Measurements on Ag2CdGeS4 (Pmn21) find a density of 4.8334 g/cm³ (orthorhombic, Pmn2_1, X-ray density). Calculations on Ag2CdGeS4 (Pmn21) with DFT (r2SCAN) yield a density of 4.78 g cm⁻³, a decomposition energy ΔEd (compound minus competing phases) of -10 meV atom⁻¹ and a cohesive energy of the solid of 3.26 eV per atom.